First-principles data

Mg1 Pb4 S3 Se1 Te1 (space group No. 8) by TM (remark: doubtful: it includes the strain energy of another functional's geometry) => energy of mixing from MgPb4S4Se and MgPb4Te4Se in the C2/m structure 23.05 meV/atom